Compound & Symmetry & Case & Theory & Remark & Result \\
\hline
alpha-Y$_{2}$TiO$_{5}$ & - & titanium-on-yttrium antisite, Wyckoff 4c, x = 0.14, y = 0.25, z = 0.56 & r2SCAN with HSE06 band edges & - & unpaired electron count at charge -1 2 \\
SnGeO4 & I41md & Sn vacancy & r2SCAN with HSE06 band edges & - & unpaired electron count at charge +4 2; unpaired electron count at charge +2 2 \\
orthorhombic Ba$_{2}$Nb$_{2}$O$_{7}$ & Cmc2$_{1}$ & oxygen vacancy defect, on the 4a site, fractional coordinates 0, 0.3, 0.21 & r2SCAN with HSE06 band edges & further charges may be stable & unpaired electron count at charge 0 2 \\
trigonal BaGeTeO$_{6}$ & P312 & oxygen interstitial & r2SCAN with HSE06 band edges & - & unpaired electron count at charge -2 0.00 \\
monoclinic AlNbO$_{4}$ & - & niobium-on-aluminum antisite & r2SCAN with HSE06 band edges & further charges may be stable & unpaired electron count at charge 0 2 \\
cubic ordered Ga$_{0.75}$Al$_{0.25}$N & P$\bar{4}$3m & nitrogen interstitial & r2SCAN with HSE06 band edges & further charges may be stable & unpaired electron count at charge +3 0.00 \\
Al2Si2O7 & C2/c & interstitial O & r2SCAN with HSE06 band edges & - & unpaired electron count at charge +2 2 \\
cuspidine (Ca$_{4}$Si$_{2}$O$_{7}$F$_{2}$) & - & oxygen-on-fluorine antisite, Wyckoff position 4e at (0.43, 0.51, 0.6) & r2SCAN with HSE06 band edges & - & unpaired electron count at charge +1 0.00; unpaired electron count at charge 0 1; unpaired electron count at charge -1 0.00 \\
chalcopyrite BeGeAs$_{2}$ & - & germanium interstitial & r2SCAN with HSE06 band edges & - & unpaired electron count at charge +2 0.00; unpaired electron count at charge 0 0.00; unpaired electron count at charge -1 1; unpaired electron count at charge -2 0.00 \\
orthorhombic Ga$_{2}$Al$_{2}$As$_{2}$O$_{9}$ & Pbam & vanadium at the arsenic position & r2SCAN with HSE06 band edges & - & unpaired electron count at charge -2 2 \\
tetragonal Sr$_{2}$InTaO$_{6}$ & I4/m & indium vacancy defect & r2SCAN with HSE06 band edges & The perfect crystal gains by a distortion that a defect or a carrier set off in another calculation, so it is probably unstable at 0 K, and these numbers are for the undistorted form & unpaired electron count at charge +3 0.00; unpaired electron count at charge +2 1; unpaired electron count at charge +1 0.00; unpaired electron count at charge -3 0.00 \\
half-Heusler ZrRhSb & - & nitrogen at the antimony position & r2SCAN with HSE06 band edges & - & unpaired electron count at charge -4 2 \\
β-Ca$_{3}$Al$_{2}$N$_{4}$ & - & aluminum vacancy defect & r2SCAN with HSE06 band edges & - & unpaired electron count at charge +1 2 \\
rocksalt BaS & Fm$\bar{3}$m & nitrogen at the sulfur position & r2SCAN+rVV10 with HSE06 band edges & further charges may be stable & unpaired electron count at charge +3 2 \\
orthorhombic LiNb$_{3}$O$_{8}$ & Cmcm & lithium vacancy defect & r2SCAN with HSE06 band edges & - & unpaired electron count at charge +3 0.00; unpaired electron count at charge +2 1; unpaired electron count at charge +1 0.00; unpaired electron count at charge -1 0.00 \\
Mg2B24C & P-4n2 & C vacancy & r2SCAN with HSE06 band edges & - & unpaired electron count at charge -2 2 \\
α-NaFeO2-type SrHfN$_{2}$ & - & strontium vacancy defect & r2SCAN with HSE06 band edges & further charges may be stable & unpaired electron count at charge +4 0.00; unpaired electron count at charge +2 2; unpaired electron count at charge -2 0.00 \\
monoclinic SrNb$_{2}$O$_{6}$ & - & oxygen interstitial & r2SCAN with HSE06 band edges & - & unpaired electron count at charge +4 0.00; unpaired electron count at charge +1 1 \\
Wadsley–Roth Nb$_{9}$O$_{21}$(PO$_{4}$) & I$\bar{4}$ & niobium interstitial & r2SCAN with HSE06 band edges & further charges may be stable; By its imaginary polar vibration the perfect crystal would distort at 0 K, and these numbers are for the undistorted form & unpaired electron count at charge +3 2 \\
tetragonal ordered AlAs$_{0.5}$P$_{0.5}$ & P$\bar{4}$m2 & phosphorus interstitial & r2SCAN with HSE06 band edges & further charges may be stable & unpaired electron count at charge +3 0.00 \\
MgB12C2 & Imma & interstitial H & r2SCAN with HSE06 band edges & - & unpaired electron count at charge +1 0.00; unpaired electron count at charge 0 1; unpaired electron count at charge -1 0.00 \\
Ba2YTaO6 & I4/m & Mg on Y's site & r2SCAN with HSE06 band edges & - & unpaired electron count at charge 0 1 \\
αII-VO(PO$_{4}$) & - & nitrogen at the oxygen position, Wyckoff 2c, x = 0.25, y = 0.25, z = 0.75 & r2SCAN+rVV10 with HSE06 band edges & - & unpaired electron count at charge 0 1; unpaired electron count at charge -1 0.00 \\
ZnTa2O6 & P42/mnm & Zn vacancy & r2SCAN with HSE06 band edges & - & unpaired electron count at charge +2 2 \\
orthorhombic MoO$_{3}$ & Pna2$_{1}$ & niobium at the molybdenum position & r2SCAN with HSE06 band edges & - & unpaired electron count at charge +3 2 \\
orthorhombic MgMoTeO$_{6}$ & P2$_{1}$2$_{1}$2 & hydrogen interstitial & r2SCAN+rVV10 with HSE06 band edges & - & unpaired electron count at charge -1 2 \\
triclinic ordered Hf$_{0.875}$Ti$_{0.125}$O$_{2}$ & P1 & titanium interstitial & r2SCAN with HSE06 band edges & further charges may be stable & unpaired electron count at charge +2 2 \\
cubic RbPaS$_{3}$ & Pm$\bar{3}$m & sulfur vacancy defect & r2SCAN+rVV10 with HSE06 band edges & further charges may be stable & unpaired electron count at charge 0 2 \\
In3GaP4 & P-43m & interstitial In & r2SCAN with HSE06 band edges & - & unpaired electron count at charge +3 0.00; unpaired electron count at charge +2 1; unpaired electron count at charge +1 0.00 \\
monoclinic Y$_{4}$Al$_{2}$O$_{9}$ & P2$_{1}$/c & yttrium vacancy defect, Wyckoff position 4e at (0.41, 0.63, 0.06) & r2SCAN with HSE06 band edges & - & unpaired electron count at charge +3 2 \\
orthorhombic TiGeO$_{4}$ & Cmmm & titanium vacancy defect & r2SCAN with HSE06 band edges & - & unpaired electron count at charge +2 2 \\
SnTa2O6 & C2/c & interstitial Ta & r2SCAN with HSE06 band edges & - & unpaired electron count at charge +1 0.00 \\